| crystal | space group | case | theory | result |
|---|---|---|---|---|
| Pd6YZr | Fm-3m, cubic | - | r2SCAN | theoretical band gap 0.0 eV |
| Cd2TeS | P-4m2 | - | HSE06 | complexity factor of the holes in HSE06 0.9; hole mass in HSE06, in the lightest direction 0.31 mₑ; hole mass in HSE06, in the heaviest direction 0.95 mₑ; least vertical distance from the holes' band to the next, near its edge, in HSE06 0.22 eV; assured complexity factor of the holes in HSE06 0.9; assured density-of-states mass of the holes in HSE06 0.39 mₑ |
| Ag8Al4La | I4/mmm, tetragonal | (111)-oriented surface | r2SCAN | surface energy 1.1 J/m2 |
| Ag3Mg | R-3m, rhombohedral | - | r2SCAN | energy of formation -0.1 eV/atom |
| ThSi2 | P6/mmm | - | r2SCAN | width of the hyperbolic range of photon energy 0.00 eV; chroma C* 2; lightness L* 84; redness a* 1; yellowness b* 2; least plasma energy over polarisations 4.39 eV |
| cubic HfO3Sr | Pm-3m, cubic | - | PBE0, of the electrons alone, at long wavelengths | birefringence 0.000; refractive index 1.962 |
| B12CaEuN8O8 | C2, monoclinic | - | HSE06 | theoretical least direct gap 2.55 eV; density 2.98 g/cm³; energy above competing phases 24 meV/atom |
| AlGePd | F-43m, cubic | - | r2SCAN | volume 17 Å³/atom |